DFT results

transition-state theory with Eckart tunneling on ωB97M-V//ωB97X-D3(BJ) gives the gas-phase ligand exchange VCl4 + SiH2Cl2 → VHCl3 + SiHCl3 (remark: not checked against measurements) a log₁₀ reaction probability per collision (100 °C, high-pressure limit) of -19.1, a log₁₀ reaction probability per collision (200 °C, high-pressure limit) of -16.2, a log₁₀ reaction probability per collision (300 °C, high-pressure limit) of -14.3 and a log₁₀ reaction probability per collision (400 °C, high-pressure limit) of -12.9.
transition-state theory with Eckart tunneling on ωB97M-V//ωB97X-D3(BJ) gives the gas-phase reaction SiH2I2 + Si(CH3)3(N(CH3)2) → SiHI2N(CH3)2 + SiH(CH3)3 (remark: not checked against measurements) a log₁₀ reaction probability per collision (100 °C, high-pressure limit) of -20.7, a log₁₀ reaction probability per collision (200 °C, high-pressure limit) of -17.9, a log₁₀ reaction probability per collision (300 °C, high-pressure limit) of -16.1 and a log₁₀ reaction probability per collision (400 °C, high-pressure limit) of -14.8.
transition-state theory with Eckart tunneling on ωB97M-V//ωB97X-D3(BJ) gives the protonolysis reaction WH3Cl3(g) + H2(g) → WH4Cl2(g) + HCl(g) (remark: this method missed its lab check on rates; a lower saddle may exist) a log₁₀ reaction probability per collision (100 °C, high-pressure limit) of -20.8, a log₁₀ reaction probability per collision (200 °C, high-pressure limit) of -17.0, a log₁₀ reaction probability per collision (300 °C, high-pressure limit) of -14.6 and a log₁₀ reaction probability per collision (400 °C, high-pressure limit) of -12.8.
transition-state theory with Eckart tunneling on ωB97M-V//ωB97X-D3(BJ) predicts that the gas-phase protolysis MoBr4 + H2O2 → Mo(OOH)Br3 + HBr (remark: this method missed its lab check on rates) has a log₁₀ reaction probability per collision (100 °C, high-pressure limit) of -6.5, a log₁₀ reaction probability per collision (200 °C, high-pressure limit) of -6.2, a log₁₀ reaction probability per collision (300 °C, high-pressure limit) of -5.9 and a log₁₀ reaction probability per collision (400 °C, high-pressure limit) of -5.6.
transition-state theory with Eckart tunneling on ωB97M-V//ωB97X-D3(BJ) predicts that the gas-phase ligand-exchange reaction WHF5 + SiH4 → WH2F4 + SiH3F (remark: not checked against measurements) has a log₁₀ reaction probability per collision (100 °C, high-pressure limit) of -8.6, a log₁₀ reaction probability per collision (200 °C, high-pressure limit) of -7.7, a log₁₀ reaction probability per collision (300 °C, high-pressure limit) of -7.2 and a log₁₀ reaction probability per collision (400 °C, high-pressure limit) of -6.7.
transition-state theory with Eckart tunneling on ωB97M-V//ωB97X-D3(BJ) predicts that the gas-phase protolytic ligand exchange Si(CH3)2(N(CH3)2)(OH) + H2O → Si(CH3)(N(CH3)2)(OH)2 + CH4 (remark: this method missed its lab check on rates) has a log₁₀ reaction probability per collision (100 °C, high-pressure limit) of -29.7, a log₁₀ reaction probability per collision (200 °C, high-pressure limit) of -24.8, a log₁₀ reaction probability per collision (300 °C, high-pressure limit) of -21.5 and a log₁₀ reaction probability per collision (400 °C, high-pressure limit) of -19.1.
transition-state theory with Eckart tunneling on ωB97M-V//ωB97X-D3(BJ) gives the gas-phase protolysis Ga(C2H5)3 + CH3CH2OH → Ga(CH3CH2O)(C2H5)2 + C2H6 (remark: this method missed its lab check on rates) a log₁₀ reaction probability per collision (100 °C, high-pressure limit) of -9.7, a log₁₀ reaction probability per collision (200 °C, high-pressure limit) of -9.0, a log₁₀ reaction probability per collision (300 °C, high-pressure limit) of -8.5 and a log₁₀ reaction probability per collision (400 °C, high-pressure limit) of -8.1.
transition-state theory with Eckart tunneling on ωB97M-V//ωB97X-D3(BJ) (ωB97X-V for some structures) gives the gas-phase ligand exchange WBr5 + SiH3N(CH3)2 → W(N(CH3)2)Br4 + SiH3Br (remark: not checked against measurements; overstated, as the saddle lies below the reactants; strong spin-orbit coupling is left out) a log₁₀ reaction probability per collision (100 °C, high-pressure limit) of -8.3, a log₁₀ reaction probability per collision (200 °C, high-pressure limit) of -8.2, a log₁₀ reaction probability per collision (300 °C, high-pressure limit) of -8.0 and a log₁₀ reaction probability per collision (400 °C, high-pressure limit) of -7.9.
transition-state theory with Eckart tunneling on ωB97M-V//ωB97X-D3(BJ) predicts that the gas-phase ligand-exchange reaction RhF6 + SiCl4 → RhClF5 + SiCl3F (remark: not checked against measurements; in ωB97M-V at 300 °C it's limited by collisions, so only an upper bound; overstated, as the saddle lies below the reactants; a second search found a slower path, over a saddle) has a log₁₀ reaction probability per collision (100 °C, high-pressure limit) of 0.0, a log₁₀ reaction probability per collision (200 °C, high-pressure limit) of 0.0, a log₁₀ reaction probability per collision (300 °C, high-pressure limit) of 0.0 and a log₁₀ reaction probability per collision (400 °C, high-pressure limit) of -0.1.
transition-state theory with Eckart tunneling on ωB97M-V//ωB97X-D3(BJ) gives the oxidative addition of SiH2Cl2 to Ru(cod)(CO)2 in the gas phase, giving RuH(SiHCl2)(cod)(CO)2 (cod: 1,5-cyclooctadiene) (remark: this method missed its lab check on rates; overstated, as the saddle lies below the reactants; may be far slower at low pressure) a log₁₀ reaction probability per collision (100 °C, high-pressure limit) of -3.9, a log₁₀ reaction probability per collision (200 °C, high-pressure limit) of -4.4, a log₁₀ reaction probability per collision (300 °C, high-pressure limit) of -4.7 and a log₁₀ reaction probability per collision (400 °C, high-pressure limit) of -4.9.
transition-state theory with Eckart tunneling on ωB97M-V//ωB97X-D3(BJ) gives the gas-phase abstraction pathway from TaF5 + GeH3 to TaF4 + GeH3F (remark: not checked against measurements; strong spin-orbit coupling is left out) a log₁₀ reaction probability per collision (100 °C, high-pressure limit) of -9.5, a log₁₀ reaction probability per collision (200 °C, high-pressure limit) of -8.3, a log₁₀ reaction probability per collision (300 °C, high-pressure limit) of -7.6 and a log₁₀ reaction probability per collision (400 °C, high-pressure limit) of -7.0.
transition-state theory with Eckart tunneling on ωB97M-V//ωB97X-D3(BJ) predicts that the protonolysis reaction SnH(CH3)3(g) + H2(g) → SnH2(CH3)2(g) + CH4(g) (remark: this method missed its lab check on rates) has a log₁₀ reaction probability per collision (100 °C, high-pressure limit) of -39.6, a log₁₀ reaction probability per collision (200 °C, high-pressure limit) of -32.7, a log₁₀ reaction probability per collision (300 °C, high-pressure limit) of -27.8 and a log₁₀ reaction probability per collision (400 °C, high-pressure limit) of -24.2.
transition-state theory with Eckart tunneling on ωB97M-V//ωB97X-D3(BJ) predicts that the gas-phase ligand exchange W(CH3)3Br2 + Al(CH3)3 → W(CH3)4Br + Al(CH3)2Br (remark: not checked against measurements; overstated, as the saddle lies below the reactants; strong spin-orbit coupling is left out) has a log₁₀ reaction probability per collision (100 °C, high-pressure limit) of -5.0, a log₁₀ reaction probability per collision (200 °C, high-pressure limit) of -5.1, a log₁₀ reaction probability per collision (300 °C, high-pressure limit) of -5.2 and a log₁₀ reaction probability per collision (400 °C, high-pressure limit) of -5.2.
transition-state theory with Eckart tunneling on ωB97M-V//ωB97X-D3(BJ) predicts that gas-phase oxidative addition of CH3CH2I at Rh(hfac)(CO)2 to form Rh(C2H5)(hfac)I(CO)2 (hfac: hexafluoroacetylacetonate) (remark: this method missed its lab check on rates; may be far slower at low pressure; backside and radical paths weren't searched) has a log₁₀ reaction probability per collision (100 °C, high-pressure limit) of -24.9, a log₁₀ reaction probability per collision (200 °C, high-pressure limit) of -20.9, a log₁₀ reaction probability per collision (300 °C, high-pressure limit) of -18.2 and a log₁₀ reaction probability per collision (400 °C, high-pressure limit) of -16.4.
transition-state theory with Eckart tunneling on ωB97M-V//ωB97X-D3(BJ) predicts that the gas-phase protolysis Mo((CH3)3CN)2(N(CH3)2)2 + CH3CH(CH3)OH → Mo(CH3CH(CH3)O)((CH3)3CN)2(N(CH3)2) + HN(CH3)2 (remark: this method missed its lab check on rates) has a log₁₀ reaction probability per collision (100 °C, high-pressure limit) of -8.7, a log₁₀ reaction probability per collision (200 °C, high-pressure limit) of -8.6, a log₁₀ reaction probability per collision (300 °C, high-pressure limit) of -8.5 and a log₁₀ reaction probability per collision (400 °C, high-pressure limit) of -8.4.